LAK on r²SCAN geometries gives an O atom (bonded to 2 In, 1 Ga and 1 Zn; 2.93 Å from the defect) at an O vacancy holding one H (charge -1; as H on metal; the missing O was bonded to 1 In, 1 Ga and 1 Zn; nearest metals Zn at 2.0 Å, In at 2.1 Å, Ga at 2.2 Å, Ga at 2.6 Å and Ga at 2.9 Å) in amorphous InGaZnO4 (remark: such values missed their lab check; a learned potential made the glass; it may ionize in a larger cell; metals trap two of the electrons, and in HSE06 such forms are almost never as stable as charge +1; the sign means little, as η is near 1) a ¹⁷O quadrupole coupling constant (C_Q) of -2.51 MHz.